Simulation summary

Within LDA on r2SCAN+rVV10 geometries, a shorted capacitor of polar (Pca21) Hf0.5Zr0.5O2 (001) between Zr(0001) electrodes (8 cation planes thick, ordered alloy, hcp Zr strained to fit the film, abrupt single-domain model, polarization counted from cubic fluorite, polarized from bottom to top, with one O moved from the film's outermost layer into the electrode at the top interface, one per 79 Å², neutral cell) (remark: the same calculation in r2SCAN+rVV10 missed its lab check; the electrode is strained by up to 6.6%; an electrode reconstructed) is found to have an energy to move that O into the electrode of -0.59 eV.
a RhAl/HfO2/RhAl capacitor (polar Pca2_1 (001) film, (110) electrodes, short-circuited) (8 cation planes thick, CsCl-type RhAl strained to fit the film, abrupt single-domain model, polarization counted from cubic fluorite, polarized from bottom to top, with one O moved from the film's outermost layer into the electrode at the bottom interface, one per 79 Å², neutral cell) was studied in r2SCAN+rVV10 (remark: this method missed its lab check; an electrode reconstructed), where its energy to move that O into the electrode equals 2.06 eV.
the short-circuited HfN(111)/Pca2_1-Hf0.5Zr0.5O2(001)/HfN(111) heterostructure with each electrode terminated by its Hf plane (8 cation planes thick, ordered alloy, rock-salt HfN strained to fit the film, abrupt single-domain model, polarization counted from cubic fluorite, polarized from bottom to top, with one O moved from the film's outermost layer into the electrode at the bottom interface, one per 79 Å², neutral cell) was studied in spin-polarized r2SCAN+rVV10 on geometries relaxed without spin (remark: the same calculation in r2SCAN+rVV10 missed its lab check; the electrode is strained by up to 5.3%; the film became distorted at an interface), where its energy to move that O into the electrode equals 6.74 eV.
the short-circuited NbN(111)/Pca2_1-Hf0.5Zr0.5O2(001)/NbN(111) heterostructure with each electrode terminated by its Nb plane (8 cation planes thick, ordered alloy, rock-salt NbN strained to fit the film, abrupt single-domain model, polarization counted from cubic fluorite, polarized from bottom to top, with one O moved from the film's outermost layer into the electrode at the top interface, one per 79 Å², neutral cell) was studied in PBEsol with a finer k-mesh on r2SCAN+rVV10 geometries (remark: the same calculation in r2SCAN+rVV10 missed its lab check; an electrode reconstructed; includes a change in the film far from the defect), where its energy to move that O into the electrode equals 2.27 eV.